{"formula": "Ca2YMgTe4", "sg": "P2/m", "xc": "r2SCAN+rVV10", "modulus of elasticity in shear [GPa]": 28.2, "Young's modulus E [GPa]": 70.9, "lateral contraction ratio ν": 0.26, "crystallographic density Dx [g cm⁻³]": 4.93, "bulk modulus of elasticity [GPa]": 48.6, "A^U": 1.0}
{"formula": "BaSrAsI", "sg": "R3m", "xc": "DFT-HSE06", "theoretical band gap Eg [eV]": 1.97}
{"formula": "RuNb4S8", "sg": "P6_3/mmc", "xc": "DFT-r2SCAN", "DOS(EF) [per eV per atom]": 0.25}
{"formula": "HfZr2Fe3", "sg": "P4/mmm", "xc": "DFT-r2SCAN", "occupation n_5d per Hf atom": 3.1, "EF-referenced center of mass of the occupied Hf 5d partial DOS [eV]": -2.20, "occupation n_4d per Zr atom": 3.2, "EF-referenced center of mass of the occupied Zr 4d partial DOS [eV]": -2.12, "occupation n_3d per Fe atom": 6.9, "EF-referenced center of mass of the occupied Fe 3d partial DOS [eV]": -1.52}
{"formula": "ScTa3C4", "sg": "Cmmm", "xc": "DFT-r2SCAN", "average Bader volume per Sc atom [Å^3]": 8.5, "average Bader volume per Ta atom [Å^3]": 10.9, "average Bader volume per C atom [Å^3]": 12.4}
{"formula": "Sr10InRu4O20", "sg": "I4/m", "xc": "DFT-r2SCAN", "total magnetic moment per atom [μB per atom]": 0.26}
{"formula": "Sc2AgAl", "sg": "P4/mmm", "xc": "DFT-r2SCAN", "bare conduction-electron plasma energy Ep [eV]": 3.92, "smallest principal value of unscreened ħω_p [eV]": 3.81, "lowest-energy plasmon [eV]": 12.53, "LSPR quality factor −ε′/ε″ (λ = 633 nm)": 0.37, "solar-weighted absorptance of an optically thick sample [%]": 44, "luminous transmittance of a 10 nm thick film [%]": 30}
{"formula": "Y5In2Si", "sg": "Pbam", "xc": "DFT-r2SCAN", "modulus of elasticity in shear [GPa]": 25.8, "Young's modulus E [GPa]": 66.0, "lateral contraction ratio ν": 0.28, "crystallographic density Dx [g cm⁻³]": 5.30, "bulk modulus of elasticity [GPa]": 40.3, "A^U": 6.5}
{"formula": "CH5ClNO3PZn", "sg": "P21/c", "xc": "r2SCAN+rVV10", "effective electron mass at 28° to the [101] direction [m_e]": 0.55, "me* along b [m_e]": 0.56, "effective electron mass at 3° to the [10−1] direction [m_e]": 1.2}
{"formula": "Ba2Ag6InAl", "sg": "C2/m", "xc": "DFT-r2SCAN", "elastic constant C44 [GPa]": 29.9, "elastic constant C55 [GPa]": 16.1, "elastic constant C66 [GPa]": 26.4, "elastic constant C15 [GPa]": 5.0, "elastic constant C25 [GPa]": -8.0, "elastic constant C35 [GPa]": 3.5}
{"formula": "PuCu6Al6", "sg": "Immm", "xc": "DFT-r2SCAN", "occupation n_6d per Pu atom": 3.3, "EF-referenced center of mass of the occupied Pu 6d partial DOS [eV]": -2.94, "occupation n_5f per Pu atom": 5.3, "EF-referenced center of mass of the occupied Pu 5f partial DOS [eV]": -1.01, "occupation n_3d per Cu atom": 9.7, "EF-referenced center of mass of the occupied Cu 3d partial DOS [eV]": -3.63}
{"formula": "CsTiSnBr6", "sg": "C2", "xc": "r2SCAN+U+rVV10", "total magnetic moment per atom [μB per atom]": 0.11}